Calculated properties

an antiparallel bilayer of SnS2 midway between AbC AcB and AbC BaC stacking, at +2% biaxial strain, sites lettered from the bottom, anions in capitals | r²SCAN+rVV10 (remark: not checked against measurements) | stacking energy ΔE<sub>stack</sub> relative to the AbC AcB registry 18.70 meV per unit cell | spacing of the atomic planes bounding the van der Waals gap 3.172 Å
AbC CbA-stacked bilayer HfSe<sub>2</sub> with antiparallel layer orientation, site order: bottom to top, uppercase = anion | rev-vdW-DF2 (remark: not checked against measurements; sensitive to the choice of valence shells) | stacking energy ΔE<sub>stack</sub> relative to the AbC AcB registry 67.86 meV per unit cell | spacing of the atomic planes bounding the van der Waals gap 3.622 Å
an antiparallel bilayer of HfS2 in AbC CbA stacking, at -4% biaxial strain, sites lettered from the bottom, anions in capitals | r²SCAN+rVV10 (remark: not checked against measurements) | stacking energy ΔE<sub>stack</sub> relative to the AbC AcB registry 60.12 meV per unit cell | spacing of the atomic planes bounding the van der Waals gap 3.554 Å